First-principles data

- MnGaSi (space group I4/mmm): r²SCAN density ρ 6.00 g/cc, formation energy ΔE_cp relative to the most competing phases 65 meV atom⁻¹, atomization energy per atom 3.74 eV per atom, electronic DOS g(E_F) 0.29 per eV per atom
- Rb2NiSe3 (space group C2/m): r²SCAN net magnetic moment μ 0.0 μB/atom
- Cr4Si3 (space group I222, #23): r²SCAN cell volume per atom 13 A^3/atom
- PdCu2GeO5 (space group P2/m, #10): r²SCAN density ρ 6.72 g/cc, formation energy ΔE_cp relative to the most competing phases 121 meV atom⁻¹, atomization energy per atom 4.30 eV per atom, electronic DOS g(E_F) 0.19 per eV per atom
- FeGeF7 (space group Imma, #74): r2SCAN+U+rVV10 calculated bandgap energy 3.6 eV
- Cr4TiB10 (space group P-6m2, #187): r²SCAN site magnetic moment (max.) 0.62 μB, μ_0M 0.00 T, magnitude of the spin polarisation P at the Fermi energy 0.00 %, lowest energy among non-FM spin configurations, referenced to FM -6 meV per magnetic atom
- AuSbF2 (space group C2, #5): r2SCAN+rVV10 density ρ 8.41 g/cc, formation energy ΔE_cp relative to the most competing phases 33 meV atom⁻¹, atomization energy per atom 3.74 eV per atom, electronic DOS g(E_F) 0.10 per eV per atom
- B2O2S (space group P21): r2SCAN+rVV10 cell volume per atom 15 A^3/atom
- BiScSe3 (space group R3m): r2SCAN+rVV10 density ρ 6.17 g/cc, formation energy ΔE_cp relative to the most competing phases 42 meV atom⁻¹, atomization energy per atom 4.14 eV per atom
- SrVO3 (space group P63/mmc), double counting: following, bands: r2scan, kelvin: 600: r2SCAN+DMFT at 600 K spectral weight on magnetic ions normalised to the total at the poorer edge of the DMFT energy gap, assigned 0 if there is no gap or a broad band sets it 0.00 %
- KCu2Cl4F (space group P4/mmm): r²SCAN cell volume per atom 20 A^3/atom
- AlGe5Bi2 (space group P1, #1): r2SCAN+rVV10 E_form 0.1 eV per atom